DFT results

GaBAs2 (space group P-4m2)
functional: GW (G₀W₀@PBE)
calculated smallest valence-to-conduction band gap at the same k-point: 1.240 eV

t-HfO₂, [100] axis strained by +3%, remaining dimensions unchanged
functional: DFT-PBE
average nearest-neighbor distance ⟨dNN⟩: 2.078 Å
shortest bond length from Hf to its first coordination sphere: 2.068 Å
longest Hf–X distance (X = first-shell neighbor): 2.098 Å

In₂NP (space group P3m1), (10-10) in-plane biaxial strain of +1.6%, no out-of-plane cell relaxation
functional: DFT-r2SCAN
average nearest-neighbor distance ⟨dNN⟩: 2.294 Å
shortest bond length from N to its first coordination sphere: 2.193 Å
longest N–X distance (X = first-shell neighbor): 2.326 Å

Li3Ag3PAs (space group P3m1)
functional: DFT-PBE
density of states N(E) averaged over approximately EF ± 0.2 eV: 0.044 states/eV per atom

Rb2V2O5F2 (space group C2/c)
functional: PBE+U
maximum local spin moment: 0.000 Bohr magnetons

YHf₂Zr (space group Pmm2)
functional: WC
density of states N(E) averaged over approximately EF ± 0.2 eV: 0.814 states/eV per atom
avg. Fermi velocity vF: 2.819 10⁵ m/s

InGaAl₂O₆ (space group R3), R3-ordered, unlike-pair fraction 62%
functional: DFT-PBEsol
calculated bandgap energy: 3.10 eV

CuP2BiSe6 (space group P-31c), +0.75% uniaxial strain along [11-20]
functional: PBE+D3(BJ)
energy relative to the unstrained structure: 0.205 meV atom⁻¹
σ (uniaxial, tension positive): 0.381 GPa

HfZrVTe6 (space group P3m1), +4.5% uniaxial strain along [1-100]
functional: DFT-PBE
magnetization M: 0.15 Bohr magnetons per atom

NaTlNiO2 (space group P21/c)
functional: PBE+U
a: 8.457 Å
cell length b: 5.942 Å
cell parameter along the c axis: 6.135 Å
conventional unit cell angle β: 103.3 deg

BaCaHf₂O₆ (space group P4/mmm), at 5 gigapascals
functional: DFT-PBE
remark: doubtful
orientationally averaged effective hole mass (harmonic average): 1.311 m0

Mg₈S₇Se (space group P3m1), [1-100] axis strained by +1%, remaining dimensions unchanged
functional: DFT-PBE
energy relative to the unstrained structure: 0.609 meV atom⁻¹
σ (uniaxial, tension positive): 0.844 GPa